Formula & Symmetry & System & Theory & Remark & Result \\
\hline
Ga2SiSe & I-42d & (110) surface, 4.0 Å film & HISS & - & calculated smallest direct gap 2.246 eV \\
AuCu7 & Fm-3m & neutral Cu-on-Au antisite, 32-atom cell, Cu-rich & r²SCAN+SOC & - & formation energy 0.06 eV \\
Pt2LaSrP2 & P6_3/mmc, no. 194 & neutral P antisite on the Pt site (PPt), 36-atom cell, from the pure elements & PBEsol & - & formation energy 1.24 eV \\
Cu3AsS4 & Pmn2_1, no. 31 & - & PBEsol & - & density of states within about 0.4 eV of the Fermi level 0.212 states/eV per atom \\
NaLaTiO4 & P4/nmm & (100) surface, 7.5 Å film & r2SCAN & - & calculated smallest direct gap 3.473 eV \\
LaRh6Ge4 & P-6m2 & Si substituting for Ge (9-fold site), 12.5% Si & HSE06 & - & density of states within about 0.4 eV of the Fermi level 0.273 states/eV per atom \\
Ag3SiF7 & Cm, no. 8 & substitutional Sb impurity at the Si site (SbSi), 1 in 4 & LDA & doubtful: it includes the strain energy of another functional's geometry & substitution energy 6.39 eV \\
α-Zr2N2S & - & substitutional P impurity at the N site (PN), 1 in 12 & SevenNet-l3i5 (machine-learned potential) & - & substitution energy 3.50 eV \\
Sn2Au4Sb & P2_1/m, no. 11 & substitutional Ga impurity at the Au site (GaAu) (7-fold site), 1 in 16 & r2SCAN & - & substitution energy 0.34 eV \\
Li2FrAs & - & slab model of the (010) surface, about 14 Å thick (on the ordered crystal's own axes), with Na for the outermost Li & HSE06 & - & calculated band gap 0.63 eV \\
Cs4RuO4 & I4/m & (001) surface, 5.9 Å film & PBEsol & not the ground state & largest spin moment on one atom 1.053 μB \\
M'-yttrium tantalate & - & substitutional Ca impurity at the Y site (CaY), 1 in 4 & PBEsol & doubtful: the moment doesn't fit the electron count, so bands are partly filled on this k-mesh & net spin moment of the cell 0.734 μB; largest spin moment on one atom 0.054 μB \\
VInCsCl6 & P312, no. 149 & (11-20) face, 6.5 Å film & r²SCAN+rVV10 & not the ground state & electron affinity 3.72 eV \\
Ni2Rh4Ti2B & I4/mmm, no. 139 & (101) face, 8.8 Å film & r²SCAN+rVV10 & - & work function 5.33 eV \\
Zn2CdMg3S6 & R3m, no. 160 & neutral Zn monovacancy (VZn) (site 2 of 2), 48-atom cell & PBEsol & doubtful & net spin moment of the cell 0.222 μB; largest spin moment on one atom 0.048 μB \\
Fe3Mn3Ge2 & P-6m2, no. 187 & neutral B interstitial defect (B_i), 24-atom cell & HSE06 & - & density of states within about 0.4 eV of the Fermi level 0.336 states/eV per atom; spin polarisation near the Fermi level -24.14 %; net spin moment of the cell 57.56 μB; largest spin moment on one atom 3.872 μB \\
Zr3SeS & Cmcm, no. 63 & - & PBEsol & - & bulk modulus 89 GPa \\
VBaF6 & R-3m, no. 166 & (11-20) face, 11.1 Å film & PBEsol & - & largest spin moment on one atom 0.949 μB \\
CuInHfO4 & Pmc21 & neutral Hf vacancy, 28-atom cell & AM05 & - & density of states within about 0.4 eV of the Fermi level 0.364 states/eV per atom \\
Ga10AgLa2 & C2/m, no. 12 & - & r2SCAN & - & lattice constant a 6.360 Å; lattice constant b 6.363 Å; lattice constant c 13.23 Å \\
InGa3AlSb5 & Cm & (010) surface, 4.4 Å film & r²SCAN+D3(BJ) & - & electron affinity 3.78 eV \\
Al5InP3Sb3 & P3m1, no. 156 & neutral Sb monovacancy (VSb) (site 1 of 3), 48-atom cell & SCAN & - & largest spin moment on one atom 0.086 μB \\
In2Po5 & C2/m, no. 12 & - & LDA & - & formation energy -0.12 eV/atom \\
Hg2TeS & P1, no. 1 & - & r2SCAN & doubtful: it includes the strain energy of another functional's geometry & formation energy -0.14 eV/atom \\